First-principles data

formula  space group  system  theory  remark  result
BaCuGe3  I4mm  fixed BaAuGe3 cell  rev-vdW-DF2  -  density of states within about 0.2 eV of the Fermi level 0.319 states/eV per atom
Ti2TaGe6  C222  -  r2SCAN-L  -  density of states within about 0.2 eV of the Fermi level 0.346 states/eV per atom
Cs2TaBiO6  Fm-3m  -  MS1  -  density of states within about 0.2 eV of the Fermi level 0.497 states/eV per atom
TaPd5  Cmmm  ε_biax = +2.4% in the (010) plane, all other strains zero  r2SCAN+D3(BJ)+SOC  -  density of states within about 0.2 eV of the Fermi level 0.497 states/eV per atom; energy relative to the unstrained cell 23.10 meV/atom; mean in-plane stress, positive in tension 9.706 GPa
In2Al3N3P2  R3m  fixed Ga2Al3N3P2 cell  BLYP  -  density of states within about 0.2 eV of the Fermi level 0.106 states/eV per atom
VTaCSe2  P3m1  -  rVV10  -  density of states within about 0.2 eV of the Fermi level 0.245 states/eV per atom
hexagonal InFeO3  P63/mmc  at 3 GPa  WC  not the ground state  density of states within about 0.2 eV of the Fermi level 0.501 states/eV per atom; spin polarisation near the Fermi level 42.00 %; largest spin moment on one atom 3.801 μB
Sc6O  P-31m  -  r2SCAN-L  -  density of states within about 0.2 eV of the Fermi level 1.505 states/eV per atom
zirconium carbosulfide MAX phase  -  +1.5% (10-10) biaxial strain  mBEEF  -  density of states within about 0.2 eV of the Fermi level 0.213 states/eV per atom
BaMgAg2Al  Imm2  -  HISS  -  density of states within about 0.2 eV of the Fermi level 0.468 states/eV per atom
BaAg2As2  P4/mmm  -  rev-vdW-DF2  -  density of states within about 0.2 eV of the Fermi level 0.389 states/eV per atom
VCuAu2  I-4m2  -  DFT-HSE06  not the ground state; doubtful: the cell isn't fully relaxed  density of states within about 0.2 eV of the Fermi level 0.532 states/eV per atom; spin polarisation near the Fermi level 36.49 %; largest spin moment on one atom 2.728 μB
LiPdIn2  Fm-3m  -  DFT-PBEsol  -  density of states within about 0.2 eV of the Fermi level 0.262 states/eV per atom; mean Fermi velocity 10.45 10⁵ m/s; shear modulus (Hill average) 32.30 GPa; Young's modulus (Hill average) 85.75 GPa; elastic constant C11 99.84 GPa; elastic constant C12 74.31 GPa
Au3Cu  I4/mmm  -2.4% (100) biaxial strain  DFT (LDA)  -  density of states within about 0.2 eV of the Fermi level 0.295 states/eV per atom; mean Fermi velocity 10.78 10⁵ m/s
Zr3CoNi2Ga3  P-62m  fixed Zr3CoNi2Al3 cell  BEEF-vdW  -  density of states within about 0.2 eV of the Fermi level 0.731 states/eV per atom
HfTaAl4  F-43m  fixed HfZrAl4 cell  DFT-HSE06  -  density of states within about 0.2 eV of the Fermi level 0.413 states/eV per atom